Crystal; Space group; Case; Functional; Result
Sr₂IrRuFe₂Si₄; C222, No. 21; -; HSE06; "DOS within ~0.2 eV of EF 0.327 states/eV per atom; spin polarization ratio near the Fermi energy 12.99 %"
Mo₃N; R3̄c, No. 167; on the lattice of Ti3N; HISS; DOS within ~0.2 eV of EF 0.507 states/eV per atom
TaPt₂; Cmcm, No. 63; -; r²SCAN; DOS within ~0.2 eV of EF 0.357 states/eV per atom
YO₂; P1̄, No. 2; -; HSE06; DOS within ~0.2 eV of EF 0.176 states/eV per atom